Simulation summary

HSE06+D3 run on DyAs in Fm-3m finished: formation energy from the elements = -1.84 eV/atom [experimental value: formation enthalpy -78.1 kcal/mol (NaCl structure)]
HSE06+D3 run on chalcopyrite cadmium tin phosphide in I-42d, no. 122 finished: formation energy from the elements = -0.13 eV/atom [experimental value: formation enthalpy -89.8 kJ/mol]
revTPSS run on CeVO4 in I41/amd finished: formation energy from the elements = -2.93 eV/atom
BEEF-vdW run on KNb3O8 in Cmcm finished: formation energy from the elements = -2.65 eV/atom
PBE+U run on rhombohedral chromium(III) bromide finished: formation energy from the elements = -0.87 eV/atom [experimental value: formation enthalpy -433 kJ/mol (298 K)]
HSE06, corrected for spin-orbit coupling run on RbY(TeO3)2 in Pnma finished: formation energy from the elements = -1.89 eV/atom
PBE+D3 run on lithium perchlorate in Pnma, no. 62 finished: formation energy from the elements = -0.63 eV/atom [experimental value: formation enthalpy -380.7 kJ/mol (298 K)]
BEEF-vdW run on alpha-magnesium bismuthide in P-3m1, no. 164 finished: formation energy from the elements = -0.17 eV/atom [experimental value: formation enthalpy -155 kJ/mol (La2O3 type (D5_2), 298 K)]